HfO2 (Pca21), Sc on Hf's site next to a vacancy of O, charge +2, spin 1/2, on the O site with 3 Hf at a mean 2.10 Å, about C1 symmetry, nucleus: O with 3 Hf at 2.03 to 2.26 Å, 2.54 Å from the atom with the most spin / HSE06 (remark: the electron may be partly the host's own) / isotropic ¹⁷O hyperfine coupling a: -16.9 MHz / axial ¹⁷O hyperfine coupling b (A∥ = a + 2b): -18.5 MHz / net spin on the atom (in its Voronoi cell): 0.107 electrons / net s spin on the atom (in its PAW sphere): 0.003 electrons / net p spin on the atom (in its PAW sphere): 0.096 electrons